r2SCAN predicts that DyMnB4 (Pbam) (remark: 4f moments left out) has a net spin moment of 0.00 μB/atom. r2SCAN predicts that KTa$_{2}$RuTe$_{3}$ (potassium tantalum ruthenium telluride) (Pm, #6) has a current spin polarization (I$_{maj}$ − I$_{min}$)/(I$_{maj}$ + I$_{min}$) of 0.00 %, a lowest Drude plasma frequency in any crystal direction of 0.33 eV, a highest plasma energy ħω_p calculated with r2SCAN of 2.65 eV, an electron mean free path–resistivity product λρ_0 of 48.5 10⁻¹⁶ Ω m², a best-axis resistivity scaling figure of merit ρ$_{0}$ × λ of 17.8 10⁻¹⁶ Ω m² and a ρλ along the worst axis of 782.0 10⁻¹⁶ Ω m². r2SCAN with the gap of HSE06, with independent particles gives Sn3Ge5Si2O20 (P2) a largest principal refractive index in the long-wavelength limit of 1.93 and an effective single-oscillator energy of 11.3 eV. r2SCAN+rVV10 predicts that Be2SiS4 (P21) has a heat of formation of -0.99 eV per atom. r2SCAN gives Zn4PtO5 (P42/mmc) a calculated E$_{g}$ of 0.00 eV. Boltzmann equation in r2SCAN, with N's mass set to 75 predicts that AcN (actinium nitride) (P6$_{3}$mc, #186) (temperature: 300, mass of: N, mass: 75.0) has a share of κ$_{lat}$ due to interband phonon tunnelling at room temperature (r2SCAN, Boltzmann equation, mass substitution on one element) of 1.00 %, a four-phonon scattering fraction for heat-carrying modes at room temperature from the Boltzmann transport equation with r2SCAN and an altered atomic mass for one element of 4.0 %, a κ-weighted median phonon MFP at room temperature with mass substitution on one element (Boltzmann transport, r2SCAN meta-GGA) of 29.0 nm, a κ$_{ph}$,a (300 K, r2SCAN BTE, modified mass for one atomic species) of 8.99 W/(m K), a r2SCAN lattice thermal conductivity κ$_{lat}$ in the b direction at room temperature from the Boltzmann transport equation with one element's mass altered of 8.99 W/(m K) and a κ$_{L}$ along c at room temperature (r2SCAN BTE, mass of one atomic species changed) of 11.68 W/(m K). HSE06 predicts that Pb$_{5}$Cu$_{2}$Se$_{6}$ (lead copper selenide) (P4mm, #99) has a Δn at 248 nm (HSE06 bands) of 0.472 and a refractive index n at 248 nm from the HSE06 band structure of 1.60. LDA predicts that intermetallic Er$_{3}$MgHg$_{4}$ (Im$\bar{3}$m, #229) has a bulk elastic modulus of 83 GPa. PBEsol predicts that Ni$_{12}$B$_{3}$P(0 0 1) surface (Pm, #6) (no spin) has an E$_{surf}$ of 2.49 J/m2. r2SCAN gives Mg$_{3}$In$_{3}$Ge$_{2}$ (magnesium indium germanide) (P6$_{3}$/mcm, #193) a D$_{calc}$ of 5.31 g cm⁻³, an energy relative to the most stable decomposition products of 199 meV atom⁻¹, an atomisation energy per atom of 2.51 eV per atom and a density of states at the Fermi level of 0.44 per eV per atom. r2SCAN with independent particles and r2SCANh's gap gives CaO$_{2}$ (calcium oxide) (I4/mmm, #139) (gap: own, wavelength: 589, thickness: 500) a polarization-dependent absorption edge shift of 0.14 eV, an α at λ = 589 nm of 0.00 per μm, a photovoltaic efficiency limit for an absorber thickness of 500 nm of 0.0 %, an independent-particle electronic dielectric constant of 3.19 and an Abbe number V$_{d}$ of 45.3. r2SCAN+rVV10 predicts that SrSnSe$_{2}$ (strontium tin selenide) (R$\bar{3}$m, #166) has a heat of formation of -1.36 eV per atom. r2SCAN gives CeV$_{4}$O$_{12}$ (cerium vanadium oxide) (Pbcn, #60) a calculated E$_{g}$ of 1.81 eV. HSE06 gives AlGe$_{2}$Si$_{2}$As (Pmn2$_{1}$, #31) a calculated minimum direct band gap of 1.18 eV. an NMR calculation (GIPAW in PBEsol) predicts that BaNiF$_{6}$ (barium nickel fluoride) (R$\bar{3}$m, #166) (element: F) has a largest ¹⁹F CSA span (Ω) of 165 ppm. r2SCAN predicts that Ga$_{2}$SiO$_{5}$ (P$\bar{1}$, #2) has a heat of formation of -2.41 eV per atom. r2SCAN predicts that BaMgTaN$_{3}$ (barium magnesium tantalum nitride) (C2/c, #15) has a D$_{calc}$ of 7.27 g cm⁻³ and an atomisation energy per atom of 5.65 eV per atom. PBEsol gives columbite IrO$_{2}$ a bulk elastic modulus of 265 GPa. r2SCAN gives LiNi$_{12}$O$_{13}$ (lithium nickel oxide) (R$\bar{3}$, #148) an elastic shear modulus of 96 GPa and a Young modulus of 251 GPa. r2SCAN+rVV10 predicts that Mn4Al5Si3 (P4mm) has a calculated E$_{g}$ of 0.00 eV. r2SCAN, for the best-conducting or the mean polarisation gives Cu11Zn3GeS15 (Cm) a first plasmon energy E$_{p}$ (best-conducting or mean polarisation) of 2.06 eV. r2SCAN predicts that the (1 3 1) surface of CaLuTaN$_{3}$ (calcium lutetium tantalum nitride) (C2/m, #12) has an E$_{surf}$ of 1.05 J/m2. r2SCANh gives BaZr2Ti4O13 (C2/m) a calculated minimum direct band gap of 4.06 eV, a calculated E$_{g}$^SOC of 4.03 eV, a D$_{calc}$ of 4.31 g cm⁻³ and an energy relative to the most stable decomposition products of 209 meV atom⁻¹. r2SCAN predicts that HfTa$_{11}$C$_{6}$ (hafnium tantalum carbide) (P$\bar{3}$m1, #164) has a mean atomic volume of 14.0 Å^3/atom. r2SCAN predicts that intermetallic ErPt$_{2}$(3 1 1) surface (Fd$\bar{3}$m, #227) has an E$_{surf}$ of 1.70 J/m2. r2SCAN, with independent particles gives TaGeAs (P4/nmm, #129) an extinction coefficient k of the film at 365 nm of 2.68 and a 365 nm refractive index (RI) of the film of 4.06. r2SCAN predicts that BaLaLuTiO6 (Pc) has a net spin moment of 0.00 μB/atom. Boltzmann equation in r2SCAN+rVV10 predicts that As$_{2}$Te$_{2}$Se (R$\bar{3}$m, #166) (temperature: 300) has a mean fractional phonon linewidth at room temperature from r²SCAN Boltzmann transport calculations of 10.60 %. r2SCAN+rVV10 gives Sr$_{5}$Bi$_{2}$O$_{2}$ (strontium bismuth oxide) (P4/mmm, #123) a calculated E$_{g}$ of 0.96 eV. r2SCAN gives the (10$\bar{1}$1) surface of HoMn$_{6}$Ge$_{6}$ (holmium manganese germanide) (P6/mmm, #191) an E$_{surf}$ of 1.38 J/m2. Ziman's formula (on r2SCAN's electron-phonon coupling, with PBEsol's spin-orbit correction) predicts that Sc$_{4}$Sb$_{3}$Se (Cmmm, #65) has a phonon-limited TCR at room temperature (r2SCAN, including any SOC correction) of 0.369 % per K. r2SCAN gives the (1 0 $\bar{1}$) surface of Tb$_{6}$IrSe$_{5}$ (terbium iridium selenide) (C2/m, #12) a work function of 3.00 eV.